First-principles data

Mg2ZnF6 [P42/mnm]; r2SCAN; formation enthalpy: -3.4 eV atom⁻¹